gaseous Zr(NMe2)3(O2CH), name: tris(dimethylamido)(formato)zirconium by G0W0@ωB97X-D3(BJ)//ωB97X-D3(BJ) (remark: not checked against measurements) → ionisation energy of occupied level 19, counted from the highest, degenerate levels grouped 22.7 eV, ionisation energy of occupied level 20, counted from the highest, degenerate levels grouped 26.9 eV, ionisation energy of occupied level 21, counted from the highest, degenerate levels grouped 30.2 eV, ionisation energy of occupied level 22, counted from the highest, degenerate levels grouped 33.0 eV, ionisation energy of occupied level 23, counted from the highest, degenerate levels grouped 36.2 eV
gaseous Zr(NHtBu)(OMe)3, name: (tert-butylamido)trimethoxozirconium by G0W0@ωB97X-D3(BJ)//ωB97X-D3(BJ) (remark: not checked against measurements) → ionisation energy of occupied level 19, counted from the highest, degenerate levels grouped 23.4 eV, ionisation energy of occupied level 20, counted from the highest, degenerate levels grouped 26.7 eV, ionisation energy of occupied level 21, counted from the highest, degenerate levels grouped 29.6 eV, ionisation energy of occupied level 22, counted from the highest, degenerate levels grouped 36.7 eV
gaseous W(PF3)4, name: tetrakis(trifluorophosphine)tungsten by G0W0@ωB97X-D3(BJ)//ωB97X-D3(BJ) (remark: not checked against measurements) → ionisation energy of occupied level 19, counted from the highest, degenerate levels grouped 22.7 eV, ionisation energy of occupied level 20, counted from the highest, degenerate levels grouped 38.1 eV, ionisation energy of occupied level 21, counted from the highest, degenerate levels grouped 39.6 eV
gaseous SiH2(OtBu), name: (tert-butoxo)dihydridosilicon by G0W0@ωB97X-D3(BJ)//ωB97X-D3(BJ) (remark: not checked against measurements) → ionisation energy of occupied level 19, counted from the highest, degenerate levels grouped 31.0 eV
gaseous HfCl4(py), name: tetrachloro(pyridine)hafnium by G0W0@ωB97X-D3(BJ)//ωB97X-D3(BJ) (remark: not checked against measurements) → ionisation energy of occupied level 19, counted from the highest, degenerate levels grouped 18.9 eV, ionisation energy of occupied level 20, counted from the highest, degenerate levels grouped 21.7 eV, ionisation energy of occupied level 21, counted from the highest, degenerate levels grouped 23.9 eV, ionisation energy of occupied level 22, counted from the highest, degenerate levels grouped 24.2 eV, ionisation energy of occupied level 23, counted from the highest, degenerate levels grouped 24.4 eV, ionisation energy of occupied level 24, counted from the highest, degenerate levels grouped 25.3 eV
gaseous ReO(NMe2), name: (dimethylamido)oxorhenium by G0W0@ωB97X-D3(BJ)//ωB97X-D3(BJ) (remark: not checked against measurements) → ionisation energy of occupied level 19, counted from the highest, degenerate levels grouped 24.0 eV, ionisation energy of occupied level 20, counted from the highest, degenerate levels grouped 27.8 eV, ionisation energy of occupied level 21, counted from the highest, degenerate levels grouped 28.7 eV
gaseous Cr(CO)5(SMe2), name: pentacarbonyl(dimethyl sulfide)chromium by G0W0@ωB97X-D3(BJ)//ωB97X-D3(BJ) (remark: not checked against measurements) → ionisation energy of occupied level 19, counted from the highest, degenerate levels grouped 18.5 eV, ionisation energy of occupied level 20, counted from the highest, degenerate levels grouped 19.1 eV, ionisation energy of occupied level 21, counted from the highest, degenerate levels grouped 20.6 eV, ionisation energy of occupied level 22, counted from the highest, degenerate levels grouped 23.6 eV, ionisation energy of occupied level 23, counted from the highest, degenerate levels grouped 25.9 eV, ionisation energy of occupied level 24, counted from the highest, degenerate levels grouped 34.2 eV
gaseous RuCpEt(CO), name: carbonyl(cyclopentadienyl)(ethyl)ruthenium by G0W0@ωB97X-D3(BJ)//ωB97X-D3(BJ) (remark: not checked against measurements) → ionisation energy of occupied level 19, counted from the highest, degenerate levels grouped 19.9 eV, ionisation energy of occupied level 20, counted from the highest, degenerate levels grouped 22.8 eV, ionisation energy of occupied level 21, counted from the highest, degenerate levels grouped 24.2 eV, ionisation energy of occupied level 22, counted from the highest, degenerate levels grouped 27.1 eV, ionisation energy of occupied level 23, counted from the highest, degenerate levels grouped 33.4 eV
gaseous Me-amd, name: the neutral radical of the N,N'-dimethylacetamidinato ligand by G0W0@ωB97X-D3(BJ)//ωB97X-D3(BJ) (remark: not checked against measurements) → ionisation energy of occupied level 19, counted from the highest, degenerate levels grouped 23.9 eV, ionisation energy of occupied level 20, counted from the highest, degenerate levels grouped 26.6 eV, ionisation energy of occupied level 21, counted from the highest, degenerate levels grouped 27.3 eV, ionisation energy of occupied level 22, counted from the highest, degenerate levels grouped 29.2 eV
gaseous Fe(CO)3(CNMe), name: tricarbonyl(methyl isocyanide)iron by G0W0@ωB97X-D3(BJ)//ωB97X-D3(BJ) (remark: not checked against measurements; a ground state's spin is unsure) → ionisation energy of occupied level 19, counted from the highest, degenerate levels grouped 30.7 eV, ionisation energy of occupied level 20, counted from the highest, degenerate levels grouped 33.9 eV